Calculated properties

Hf2 O1 Zr2 in P4/mmm was studied in r²SCAN, where its bulk modulus equals 138 GPa.
Within r2SCAN+rVV10, Li8 Pb3 in R-3m is found to have a bulk modulus of 28 GPa.
Within r²SCAN, C1 O1 Zr2 in R-3m is found to have a bulk modulus of 209 GPa.
B1 Cu2 In1 Se4 in I-4 was studied in r2SCAN+rVV10, where its bulk modulus equals 79 GPa.
Ni3 Pr2 Rh1 in R-3m was studied in r²SCAN, where its bulk modulus equals 124 GPa.
Cr1 F4 Na2 in P2₁/c was studied in r2SCAN+U, where its bulk modulus equals 51 GPa.
O6 V2 W1 in P4₂/mnm was studied in r²SCAN, where its bulk modulus equals 223 GPa.
Mg1 Sn1 Tm1 in I4/mmm was studied in r²SCAN, where its bulk modulus equals 64 GPa.